At the r²SCAN+rVV10 level, the added Al atom (originally bonded to 5 F) carrying 2 CH3CN on α-AlF3(01-12) with one added AlF3 unit (1.92 nm² cell) (remark: a state may be metastable) shows a Bader charge on Al of 2.63 e, a net Bader charge of all ligands of 0.09 e, a displacement of the Al atom away from the surface of 0.68 Å, a minimum Al-surface bond length of 1.76 Å and a number of bonds anchoring the aluminum atom to the surface that remain of 2.